Computed values

[r2SCAN+rVV10//rev-vdW-DF2] the reaction HI* → H* + I* on Mo(110) precovered with 1.7 PhEt per nm², 1.75 nm² cell, PhEt: ethylbenzene (remark: the same calculation in rev-vdW-DF2 missed its lab check on clean surfaces' barriers; the search may have missed a lower arrangement of the layer; any barrier to entering the layer is left out; the saddle is mainly another motion than the bond's breaking): energy of the transition state relative to the gas-phase reactant = -0.90 eV